Computed values

According to r²SCAN on HSE06 geometries, the tin–tin complex (Sn$_\text{Hf}$–Sn$_\text{Hf}$) in monoclinic HfO$_2$ (charge +1, spin 1/2, about C1 symmetry, nucleus: Hf with 7 O at 2.04 to 2.24 Å, 2.24 Å from the atom with the most spin) (remark: the isotropic part lacks core polarization) has an isotropic hyperfine coupling constant of ¹⁷⁷Hf of -13.5 MHz and a ¹⁷⁷Hf anisotropic hyperfine parameter b (A∥ = a + 2b) of -0.59 MHz.